Simulation summary

Crystal & System & Method & E$_{ZPE}$ [eV] & Lowest harmonic frequency [cm⁻¹] & Highest harmonic vibrational frequency [cm⁻¹] \\
\hline
gaseous Ir(C2H4) & name: (ethylene)iridium & ωB97X-D3(BJ) & 1.460 & 527 & 3198 \\